DFT results

With r²SCAN+SOC, we obtain for BiC<sub>2</sub>Y<sub>4</sub>Zn(11-20) surface [P-6m2, hexagonal] (9.1 Å thick film) a workfunction of 2.88 eV.

Calculations on OSiZr<sub>3</sub>(100) surface [Cmcm, orthorhombic] (3.5 Å thick film) with r²SCAN+SOC yield a workfunction of 3.33 eV.